We ran DFT (PBEsol) on the band of the O-H stretch of OH bonded to Hf and Si (one mode per cell) at the reacting site after the step Hf-O-H* + GaMe3 → Hf-O-GaMe2* + CH4 (earlier: HfCl4 binds at O-H and loses Cl as HCl, then H2O replaces the grafted group's Cl with OH, releasing HCl (three times)) on alpha-cristobalite SiO₂ (101) surface carrying 4.9 × 10¹⁴ single silanols/cm² (1.6 nm² surface cell) (remark: the product may have lower forms) and found that its mean length of the stretching bonds is 0.989 Å.